ωB97M-V//ωB97X-D3(BJ) predicts that Cl atom loss from gas-phase GeClBr⁻ to give GeBr⁻ (remark: not checked against measurements) has a dissociation energy D_0 of 4.23 eV.
ωB97M-V//ωB97X-D3(BJ) predicts that the gas-phase dissociation BMe(OtBu)⁺ → B(OtBu) + CH3⁺ (remark: not checked against measurements) has a dissociation energy D_0 of 6.85 eV.
ωB97M-V//ωB97X-D3(BJ) gives the gas-phase dissociation SiMe2I⁻ → SiMe2⁻ + I (remark: not checked against measurements) a dissociation energy D_0 of 3.74 eV.
ωB97M-V//ωB97X-D3(BJ) predicts that the gas-phase dissociation Si(SiH3)F3⁺ → SiF3⁺ + SiH3 (remark: not checked against measurements) has a dissociation energy D_0 of 2.00 eV.
ωB97M-V//ωB97X-D3(BJ) gives the gas-phase dissociation TiF2(NMe2)⁺ → TiF(NMe2)⁺ + F (remark: not checked against measurements) a dissociation energy D_0 of 5.44 eV.
ωB97M-V//ωB97X-D3(BJ) gives the gas-phase dissociation InCl(NMe3)⁺ → InCl + NMe3⁺ (remark: not checked against measurements) a dissociation energy D_0 of 0.53 eV.
ωB97M-V//ωB97X-D3(BJ) gives the gas-phase fragmentation of ZrFCl⁺ to F⁺ and neutral ZrCl (remark: not checked against measurements; a ground state's spin is unsure) a dissociation energy D_0 of 17.11 eV.
ωB97M-V//ωB97X-D3(BJ) gives the gas-phase dissociation Pt(MeCp)Me3⁻ (rearranged) → PtMe3⁻ + MeCp (remark: not checked against measurements) a dissociation energy D_0 of 1.49 eV.
ωB97M-V//ωB97X-D3(BJ) predicts that the gas-phase dissociation Me2C=CH2⁺ → CH3CCH2 + CH3⁺ (parent molecule: isobutene) (remark: not checked against measurements) has a dissociation energy D_0 of 5.05 eV.
ωB97M-V//ωB97X-D3(BJ) gives the gas-phase dissociation MoH⁺ → Mo + H⁺ (remark: not checked against measurements) a dissociation energy D_0 of 8.33 eV.
ωB97M-V//ωB97X-D3(BJ) predicts that the gas-phase dissociation GeBr2I2⁺ → GeBr2I + I⁺ (remark: not checked against measurements) has a dissociation energy D_0 of 3.18 eV.
ωB97M-V//ωB97X-D3(BJ) gives the gas-phase dissociation CH2SH⁺ → HSCH + H⁺ (parent molecule: sulfanylmethyl radical) (remark: not checked against measurements) a dissociation energy D_0 of 9.65 eV.